Simulation summary

* silicon-rich hydrogenated amorphous silicon nitride (SiN:H) with 13% H (modelled as Si52N56H16), reaction Si-N + HBr → Si-Br + H-N of one molecule with one Si-N bond, at one 1.82 Å bond picked as typical, with the attacked Si bonded to 3 N and 1 Si, and the leaving N to 3 Si at angles of 104° and 113° to the bond: PBE0-D3(BJ) on r2SCAN+rVV10 geometries (remark: the glass is a bond-switching model) calculated E_LUMO − E_HOMO at Γ for the starting cell without the molecule 4.09 eV
* amorphous phase of LaAlO3, reaction La-O + CH3OH → La-OCH3 + H-O of one molecule with one La-O bond, attack at La in 6-fold O coordination, breaking a typical 2.68 Å bond to O, which has 1 Al and 3 La nearest neighbors and bond angles of 92°, 100° and 141° with that bond: PBE0-D3(BJ) on r2SCAN+rVV10 geometries (remark: a learned potential made the glass; the attacked bond doesn't fully break) calculated transition-state band gap at Γ 5.79 eV, calculated Γ-point band gap of the product supercell 5.80 eV
* amorphous phase of Zn2SiO4, reaction Zn-O + NH3 → Zn-NH2 + H-O of one molecule with one Zn-O bond, one representative bond of length 1.98 Å between the attacked Zn (bound to 4 O) and the departing O (bound to 1 Si and 2 Zn, at 100° and 121° to the bond): PBE0-D3(BJ) on r2SCAN+rVV10 geometries (remark: a learned potential made the glass; the attacked bond doesn't fully break) calculated transition-state band gap at Γ 4.31 eV, calculated Γ-point band gap of the product supercell 4.14 eV
* amorphous phase of In2O3, reaction In-O + HCl → In-Cl + H-O of one molecule with one In-O bond, one representative scissile bond (2.27 Å), attacked In centre bound to 5 O, leaving-group O bound to 4 In at 89°, 92° and 115° to the scissile bond: PBE0-D3(BJ) on r2SCAN+rVV10 geometries (remark: a learned potential made the glass) calculated E_LUMO − E_HOMO at Γ for the starting cell without the molecule 2.84 eV
* amorphous phase of WO3, reaction W-O + HBr → W-Br + H-O of one molecule with one W-O bond, one bond chosen as representative, 1.91 Å long, coordination 5 O at the attacked W and 2 W at the leaving O, angle at that O 108°: PBE0-D3(BJ) on r2SCAN+rVV10 geometries (remark: a learned potential made the glass; its cells are open ones, with large voids) calculated E_LUMO − E_HOMO at Γ for the starting cell without the molecule 4.42 eV, calculated band gap E_g of the simulation cell (Γ point, pre-reactive complex) 3.92 eV
* Si36O75H6 model of amorphous SiO2 with a 1:6 OH-to-Si ratio, reaction Si-O + H2S → Si-SH + H-O of one molecule with one Si-O bond, single reaction site picked for a low TS: breaking bond 1.61 Å, first shell of attacked Si 4 O, first shell of leaving O 2 Si, angle at leaving atom 140°: PBE0-D3(BJ) on r2SCAN+rVV10 geometries (remark: the glass is a bond-switching model; the highest of 2 saddles) calculated transition-state band gap at Γ 6.39 eV
* organosilicate glass (SiCOH) with one methyl group to three Si (modelled as Si30C10O55H30), reaction Si-CH3 + HBr → Si-Br + CH4 of one molecule with one Si-CH3 bond, at one 1.84 Å bond picked for a low transition state, with the attacked Si bonded to 3 O and 1 C, and the leaving C to 3 H and 1 Si at angles of 111°, 111° and 111° to the bond: PBE0-D3(BJ) on r2SCAN+rVV10 geometries (remark: the glass is a bond-switching model) calculated E_LUMO − E_HOMO at Γ for the starting cell without the molecule 7.95 eV, calculated band gap E_g of the simulation cell (Γ point, pre-reactive complex) 7.33 eV, calculated transition-state band gap at Γ 5.40 eV, calculated Γ-point band gap of the product supercell 7.51 eV
* amorphous phase of Ta3N5, reaction Ta-N + HCl → Ta-Cl + H-N of one molecule with one Ta-N bond, single reaction site picked for a low TS: breaking bond 1.92 Å, first shell of attacked Ta 5 N, first shell of leaving N 3 Ta, angles to the bond at leaving atom 104° and 141°: PBE0-D3(BJ) on r2SCAN+rVV10 geometries (remark: a learned potential made the glass) calculated E_LUMO − E_HOMO at Γ for the starting cell without the molecule 2.97 eV
* borosilicate glass with a 4:15 molar ratio of boron to silicon (model composition Si30B8O72), reaction Si-O + HCl → Si-Cl + H-O of one molecule with one Si-O bond, one bond chosen as representative, 1.62 Å long, coordination 4 O at the attacked Si and 2 Si at the leaving O, angle at that O 130°: PBE0-D3(BJ) on r2SCAN+rVV10 geometries (remark: the glass is a bond-switching model) calculated E_LUMO − E_HOMO at Γ for the starting cell without the molecule 8.28 eV, calculated band gap E_g of the simulation cell (Γ point, pre-reactive complex) 7.79 eV, calculated Γ-point band gap of the product supercell 8.00 eV
* amorphous SiOₓ with x = 1.75 (modelled as Si40O70), reaction Si-Si + H2 → Si-H + H-Si of one molecule with one Si-Si bond, at one 2.35 Å bond picked as typical, with the attacked Si bonded to 3 O and 1 Si, and the leaving Si to 3 O and 1 Si at angles of 105°, 112° and 116° to the bond: PBE0-D3(BJ) on r2SCAN+rVV10 geometries (remark: the glass is a bond-switching model) calculated E_LUMO − E_HOMO at Γ for the starting cell without the molecule 6.75 eV, calculated band gap E_g of the simulation cell (Γ point, pre-reactive complex) 6.75 eV, calculated transition-state band gap at Γ 5.82 eV, calculated Γ-point band gap of the product supercell 6.74 eV
* H-containing amorphous SiBCN (8 at.% H, simulated as Si28B24N54C8H10), reaction B-C + CH3OH → B-OCH3 + H-C of one molecule with one B-C bond, cleavage of one 1.64 Å bond selected for a low-lying TS, attacked B coordinated to 1 N and 2 C, departing C to 2 B and 2 Si at 91°, 117° and 121° relative to the cleaved bond: PBE0-D3(BJ) on r2SCAN+rVV10 geometries (remark: the glass is a bond-switching model; this glass's gap and easiest reactions may be those of defects) calculated E_LUMO − E_HOMO at Γ for the starting cell without the molecule 3.82 eV
* BPSG oxide with atomic ratios B/Si = 3/14 and P/Si = 2/14 (simulation cell Si28B6P4O75), reaction Si-O + HBr → Si-Br + H-O of one molecule with one Si-O bond, one bond chosen as representative, 1.63 Å long, coordination 4 O at the attacked Si and 2 Si at the leaving O, angle at that O 141°: PBE0-D3(BJ) on r2SCAN+rVV10 geometries (remark: the glass is a bond-switching model) calculated E_LUMO − E_HOMO at Γ for the starting cell without the molecule 7.81 eV, calculated band gap E_g of the simulation cell (Γ point, pre-reactive complex) 7.21 eV, calculated transition-state band gap at Γ 6.72 eV, calculated Γ-point band gap of the product supercell 7.62 eV
* amorphous phase of ZrO2, reaction Zr-O + HBr → Zr-Br + H-O of one molecule with one Zr-O bond, for one representative 2.05 Å Zr–O bond, attacked Zr coordinated by 7 O, leaving O by 3 Zr, at 98° and 140° to the breaking bond: PBE0-D3(BJ) on r2SCAN+rVV10 geometries (remark: a learned potential made the glass) calculated E_LUMO − E_HOMO at Γ for the starting cell without the molecule 5.95 eV